PBE+U predicts that PdEu2Si3 (P6/mmm) has a max. atomic spin moment m_s of 6.710 μ_B. PBE+U predicts that CoBe3RbF9 (P-6c2) has a max. atomic spin moment m_s of 2.820 μ_B.